α-cristobalite SiO₂(101) with a single-silanol surface concentration of 4.9 × 10¹⁴ cm⁻², reaction O-GeH3* + H2O → O-GeH2(OH)* + H2 (co-reactant's ligand exchange; following O-H* + Ge2H6 → O-GeH3* + GeH4; the grafted Ge is bonded to one O of the surface; GeH3 = germyl), 1.63 nm² cell by transition-state theory on HSE06-D3(BJ)//r2SCAN+rVV10 with a CCSD(T) cluster correction (remark: r2SCAN+rVV10 missed its lab check on barriers) → log10 of the number of barrier crossings per second per free site from the gas at 1 Torr and 100 °C -19.6, log10 of the number of barrier crossings per second per free site from the gas at 1 Torr and 200 °C -15.5, log10 of the number of barrier crossings per second per free site from the gas at 1 Torr and 300 °C -12.9, log10 of the number of barrier crossings per second per free site from the gas at 1 Torr and 400 °C -11.0, log10 of the rate constant (s⁻¹) for reaction from the adsorbed state at 100 °C -17.3, log10 of the rate constant (s⁻¹) for reaction from the adsorbed state at 200 °C -11.5
β-phase Si₃N₄ (0001) surface functionalized with fluorine at 6.0 atoms/nm² and NH at 6.0 groups/nm², etch step (*N)SiF3 + CH3F(g) → *N(CH3) + SiF4(g) (CH3F breaking the last Si-N back bond; once the site has reacted with 2 HF), 1.50 nm² cell by transition-state theory on RPBE//r2SCAN+rVV10 (remark: r2SCAN+rVV10 missed its lab check on barriers) → decadic logarithm of the barrier-crossing frequency per vacant site in s⁻¹ from the gas at 1 Torr and 25 °C -54.8, decadic logarithm of the barrier-crossing frequency per vacant site in s⁻¹ from the gas at 1 Torr and 250 °C -30.7, decadic logarithm of the barrier-crossing frequency per vacant site in s⁻¹ from the gas at 1 Torr and 600 °C -17.7
H/Ge(111), reaction GaCl3(g) + H* → GaCl2* + HCl(g) (exchange with a surface group; the two bonds swap partners) at a surface Ge atom, 1.25 nm² cell by transition-state theory on RPBE//r2SCAN+rVV10 (remark: not checked against measurements) → log10 of the number of barrier crossings per second per free site from the gas at 1 Torr, 300 °C -9.6, log10 of the number of barrier crossings per second per free site from the gas at 1 Torr, 400 °C -7.8, log10 of the number of barrier crossings per second per free site from the gas at 1 Torr, 500 °C -6.5
clean GaAs(110), reaction CCl4(g) → CCl3* + Cl* (dissociative adsorption; CCl3 goes to the As atom and Cl to the Ga atom) at two top atoms that face each other across a trough (bare Ga and bare As), 1.35 nm² cell by transition-state theory on HSE06-D3(BJ)//r2SCAN+rVV10 (remark: r2SCAN+rVV10 missed its lab check on barriers; its electronic state is in doubt; the path was followed in a higher electronic state) → log10 of the number of barrier crossings per second per free site from the gas at 1 Torr, 400 °C 0.8, log10 of the number of barrier crossings per second per free site from the gas at 1 Torr, 550 °C 1.2, log10 of the number of barrier crossings per second per free site from the gas at 1 Torr, 700 °C 1.5, log10 of the rate constant in s⁻¹ from the adsorbed state at 400 °C 7.5, log10 of the rate constant in s⁻¹ from the adsorbed state at 550 °C 8.5, log10 of the rate constant in s⁻¹ from the adsorbed state at 700 °C 9.2